Compound; Space group; System; Theory; 50% quantile of the κ_L-weighted phonon frequency distribution [cm^-1]; 90% quantile of the κ_L-weighted phonon frequency distribution [cm^-1]
hexagonal Ba₃Fe₂PtO₉; P6₃mc; evaluated at temperature T = 600 K; r²SCAN+U; 58; 189
orthorhombic TiSe₅; Cmcm; evaluated at temperature T = 600 K; r²SCAN+rVV10; 50; 120
orthorhombic RbBi₃S₅; Pnma; evaluated at temperature T = 300 K; r²SCAN+rVV10; 30; 127
monoclinic CsCr₅Se₈; C2/m; evaluated at temperature T = 300 K; r2SCAN; 55; 118
rhombohedral Ba₃CaPdO₆; R-3c; evaluated at temperature T = 600 K; r2SCAN; 55; 200
tetragonal MgBeSe₂; I-42d; evaluated at temperature T = 300 K; r2SCAN; 59; 133
monoclinic CuScSe₂; C2/m; evaluated at temperature T = 300 K; r2SCAN; 38; 114
Ga2Si2O7; P21/c; at 300 K; r2SCAN; 66; 165
monoclinic YMnTeO₆; C2/c; evaluated at temperature T = 300 K; r²SCAN+U; 74; 178
monoclinic AgSc(SeO₄)₂; C2/m; evaluated at temperature T = 300 K; r2SCAN; 91; 370
BiTaO4; Pnna; at 600 K; r2SCAN; 64; 339
sternbergite (AgFe2S3); Cmce; at 300 K; r2SCAN; 25; 105
Mn2Se3S; Pm; at 300 K; r²SCAN+rVV10; 67; 115
rhombohedral NaTlS₂; R-3m; evaluated at temperature T = 300 K; r2SCAN; 53; 161
BaGeB2Se6; P1; at 600 K; r2SCAN; 33; 111
Nd3Si2O8Cl; Pnma; at 600 K; r2SCAN; 61; 181
spinel CuAl₅S₈; -; evaluated at temperature T = 600 K; r2SCAN; 52; 199
tetragonal Ga₂Te₅; I4/m; evaluated at temperature T = 600 K; r²SCAN+rVV10; 30; 74
monoclinic Si; C2/m; evaluated at temperature T = 600 K; r2SCAN; 90; 207
FeTiSbO6; P42nm; at 300 K; r²SCAN+U; 87; 222
orthorhombic Nd₂Te₃; Pnma; evaluated at temperature T = 300 K; r²SCAN+rVV10; 44; 108
orthorhombic Cs₂MnTe₂; Ibam; evaluated at temperature T = 300 K; r²SCAN+rVV10; 22; 61
tetragonal BeZnGe₂As₄; I-42m; evaluated at temperature T = 300 K; r2SCAN; 53; 110
SmPS4; I41/acd; at 600 K; r2SCAN; 31; 60